- Ti3Zr3N4 (Cm): GGA-PBEsol formation energy from the elements -1.5 eV atom⁻¹
- Cu3Al (P4/mmm), neutral Al vacancy, 32-atom cell, Al-rich: PET-OMat-S (machine-learned potential) ΔEf 1.7 eV
- Nb2BP (P63/mmc), (11-20) surface, 5.0 Å film: GGA-PBE ⟨dNN⟩ 2.281 Å, distance between the top and bottom atomic planes of the slab 3.526 Å, shortest interatomic distance 2.169 Å
- Sc3InN4 (Pmmm), C substituting for N (site 3 of 5), 1 in 16: GGA-PBEsol calculated highest occupied to lowest unoccupied eigenvalue gap 0.000 eV